| Compound | Case | Method | Remark | Result |
|---|---|---|---|---|
| splitting of the silicon model compound SiF3-Si(OH)3 at the Si-Si bond by HF in water | 1 M etchant, 3 more waters treated explicitly, associative channel | ωB97M-V/SMD//B3LYP-D4 | this method missed its lab check; in ωB97M-V/SMD it lies below a neighboring minimum, so is no barrier from that side | Gibbs energy of the third transition state relative to the separated reactants (H transfer, 25 °C) 58.2 kJ/mol |
| amorphous mixed oxide of indium, gallium and zinc in the atomic proportions 1:1:2 | O atom (bonded to 1 In, 2 Ga and 1 Zn; 3.14 Å from the defect) at interstitial H (charge -1; as H on metal; nearest metals Zn at 1.7 Å, Ga at 1.7 Å, Zn at 2.6 Å, Ga at 3.2 Å and In at 3.3 Å) | r2SCAN | such values missed their lab check; a learned potential made the glass; usually not the lowest form at this charge; includes a lasting rearrangement of the glass | quadrupole coupling C_Q of ¹⁷O 2.71 MHz; field-gradient asymmetry η 0.53 |
| atomic I adsorbed on Al/Cu-terminated θ-CuAl2(101) | - | detailed balance with unit sticking on optB88-vdW//rev-vdW-DF2 | the same calculation in rev-vdW-DF2 missed its lab check on binding energies | log10 of the desorption rate constant in s⁻¹ (200 °C) -16.0; log10 of the desorption rate constant in s⁻¹ (300 °C) -10.8; log10 of the desorption rate constant in s⁻¹ (400 °C) -7.2 |
| hydroxylated monoclinic HfO2(-111) surface (2.3 terminal OH/nm², 2.3 bridging OH/nm²) | O atom (in C2CoNO3; bonded to C; one of 2 alike) of the adsorbed product of the step Co(CO)3(NO) → Co(CO)2(NO)* + CO, at a coverage of 0.76/nm² | r²SCAN ΔSCF on r²SCAN+rVV10 geometries | not checked against measurements; the product may have lower forms | initial-state part of the O 1s shift (relative to O bonded to C in gaseous Co(CO)3(NO)) -0.59 eV |
| amorphous mixed oxide of indium, gallium and zinc in the atomic proportions 10:1:1 | In atom (bonded to 6 O at 2.06 to 2.46 Å), quenched sample no. 7, free of defects | r²SCAN with semicore states | such values missed their lab check, which had only other elements; a learned potential made the glass | quadrupole coupling C_Q of ¹¹⁵In -303 MHz |
| Cr at the Σ13 (431)[-111] symmetric tilt grain boundary in bcc Mo | one solute atom per 1.01 nm² | PBEsol | the same calculation in r2SCAN missed its lab check | segregation energy from a substitutional site in bulk Mo (negative if bound) (most stable site) -0.52 eV |
| HCOO coadsorbed with acac on Ru(10-15) (acac preadsorbed at 1.8 nm⁻²) | 1.69 nm² cell, acac: acetylacetonate | rev-vdW-DF2 | this method missed its lab check on clean surfaces | formation energy (against H2O(g), CH4(g) and H2(g)) -0.13 eV |
| 2H-aluminum nitride | complex formed by a nitrogen vacancy and scandium substituting for aluminum, charge 0, spin 1/2, about Cs symmetry, nucleus: N with 4 Al at 1.87 to 1.89 Å, 3.62 Å from the atom with the most spin, mean of 2 alike | HSE06 | - | net p spin on the atom (in its PAW sphere) 0.029 electrons |